Calculated properties

Al3TiZr2 [P63/mmc], neutral Zr on the Al site, 36-atom simulation cell, with respect to the elemental phases / r2SCAN / defect formation energy 1.47 eV
CuPd3SrB [P6/mmm], neutral vacant Cu site, 36-atom simulation cell, with respect to the elemental phases / SevenNet-0 (machine-learned potential) / defect formation energy 0.28 eV
Cu3AgSr2As4 [P-4m2], neutral Ag on the Cu site (4-fold site), 30-atom simulation cell, with respect to the elemental phases / r²SCAN+D3(BJ) / defect formation energy -0.10 eV
Al3Mo4 [I4/mmm], neutral vacant Mo site (next to 5 Al and 9 Mo), Al-rich limit, 35-atom supercell / r²SCAN-L (remark: doubtful: it includes the strain energy of another functional's geometry) / defect formation energy 1.61 eV
ordered Hf0.25Zr0.75 [Pmm2], neutral interstitial Zr, Zr-rich limit, 32-atom supercell / SevenNet-l3i5 (machine-learned potential) / defect formation energy 2.60 eV
Hf4GePN2 [P-6m2], neutral interstitial He, 32-atom simulation cell, with respect to the elemental phases / rMS-RPBEl (remark: doubtful: it includes the strain energy of another functional's geometry) / defect formation energy 3.22 eV
AlCuZr [P-6m2], neutral vacant Zr site (site 2 of 2), 36-atom simulation cell, with respect to the elemental phases / PBEsol / defect formation energy 3.32 eV
Al5Ni2CoRu2 [P4/mmm], neutral vacant Ni site, 40-atom simulation cell, with respect to the elemental phases / SevenNet-0 (machine-learned potential) / defect formation energy 1.56 eV
SnIn4Mg4 [I4/mmm], neutral interstitial Mg, 27-atom simulation cell, with respect to the elemental phases / HSE06 (remark: doubtful: it includes the strain energy of another functional's geometry) / defect formation energy 2.09 eV
GaZn2Y3 [P4/mmm], neutral vacant Zn site, 24-atom simulation cell, with respect to the elemental phases / PBEsol / defect formation energy 1.37 eV
ZnHg6CdSe8 [P-42m], neutral Hg on the Se site (next to 3 Hg and 1 Zn), 32-atom simulation cell, with respect to the elemental phases / PBEsol / defect formation energy 1.67 eV
Nb7TaN5 [Amm2], neutral vacant Nb site (site 4 of 4), 26-atom simulation cell, with respect to the elemental phases / PET-OMat-S (machine-learned potential) / defect formation energy 2.09 eV
Ca2MnTaO6 [P21/m], neutral Ca vacancy (site 2 of 2), 40-atom cell, from the pure elements / HSE06 (remark: doubtful: it includes the strain energy of another functional's geometry) / defect formation energy 8.45 eV
Au15Pt [P-6m2], neutral vacant Au site (site 4 of 5), Au-rich limit, 32-atom supercell / HSE06 (remark: doubtful: it includes the strain energy of another functional's geometry) / defect formation energy 0.49 eV
V2Pd [Fd-3m], neutral V vacancy, 24-atom cell, Pd-rich / PBEsol / defect formation energy 0.60 eV
Pd4Ge [Cmmm], neutral Pd-on-Ge antisite, 30-atom cell, Ge-rich / r²SCAN+SOC (remark: doubtful: it includes the strain energy of another functional's geometry) / defect formation energy 3.42 eV